Compound; Space group; Method; Remark; Result
ordered Si0.5Sn0.5; Cm, monoclinic; DFT-HSE06; doubtful; calculated smallest direct gap 0.503 eV
Hf-Pt-Ag compound Hf4PtAg; P4/mmm, tetragonal; MACE-MPA-0 (machine-learned potential); without LO-TO splitting; highest phonon wavenumber at q = 0 (without LO–TO splitting) 162 cm^-1
magnesium lanthanum copper phosphide MgLaCuP2; P3m1, trigonal; DFT-HSE06; -; wavenumber of the lowest-lying optical phonon at the Brillouin zone centre (negative if imaginary) 98.45 cm^-1
potassium actinium lanthanum sulfide K2AcLaS4; P2/m, monoclinic; DFT-r2SCAN; -; "wavenumber of the lowest-lying optical phonon at the Brillouin zone centre (negative if imaginary) 60.45 cm^-1; average high-frequency dielectric constant 4.214; long-wavelength refractive index n∞ averaged over polarisation directions 2.053"